| crystal | symmetry | case | method | remark | residual resistivity per at.% of excess Au (dilute limit, with Au on Al's site as the compensating defect, at the 2e Al site whose nearest neighbor is Au at 2.61 Å) [μΩ cm] |
|---|---|---|---|---|---|
| AuAl | P2_1/m | cell with β = 92° | r2SCAN + defect scattering theory | not checked against measurements; this defect holds the excess only above a site fraction of about 4e-04 at 400 °C | 8.87 |